DFT results

Q: What does r2SCAN+rVV10 give for the reaction Ti(NMe2)4 → Ti(NMe2)3* + NMe2* (Ti(NMe2)4 = tetrakis(dimethylamido)titanium) at a full inhibitor layer of bis(dimethylamino)dimethylsilane (bound by SiMe2(NMe2)2 → SiC6H17N2* + ½ H2; 1.9 per nm²), less one molecule per cell, on bare Ru(0001) surface (slab cell with a surface area of 1.57 nm²) (remark: the inhibitors move aside, over an unknown barrier)?
A: The d(Ti–N) of the reacting pair at the TS is 2.49 Å, the d(Ti–Ru) of the reacting pair at the TS is 2.57 Å and the d(N–Ru) of the reacting pair at the TS is 2.20 Å.